Simulation summary

According to r2SCAN, vacancy-mediated W diffusion in CHf (Fm$\bar{3}$m, cubic) (on Hf's site, paired with a vacancy of Hf) has a tungsten Bader net charge in the minimum-energy state of 1.58 e, a magnetic moment of W in the lowest-energy state of 0 Bohr magnetons, a defect relaxation volume in the ground state of -2.7 Å³ and a minimum W-C distance in the ground state of 2.02 Å.